DFT results

Compound, Case, Method, Result
α-cristobalite SiO2(101) with 4.9 single silanols per nm², "etch step (*O)3SiF + Cl2(g) → (*O)2SiClF + *OCl (Cl2 breaking the Si-O back bond), 1.63 nm² cell", r2SCAN+rVV10, Si-Cl distance at the transition state (a bond that the reaction forms) 2.16 Å; O-Cl distance at the transition state (a bond that the reaction forms) 2.11 Å; scissile Cl–Cl bond length in the transition-state geometry 2.71 angstrom; scissile Si–O bond length in the transition structure 1.86 angstrom; ν_imag(TS) (lower bound) 356 cm-1
silicon (100) surface in the 2×1 reconstruction with one chlorine atom at each end of every dimer, "etch step (*Si)2(*SiCl)Si• + Cl2(g) → (*Si)2(*SiCl)SiCl + Cl(g) (the dangling bond taking Cl from Cl2), 1.18 nm² supercell", r2SCAN+rVV10, Si-Cl distance at the transition state (a bond that the reaction forms) 2.72 Å; scissile Cl–Cl bond length in the transition-state geometry 2.13 angstrom; ν_imag(TS) (lower bound) 449 cm-1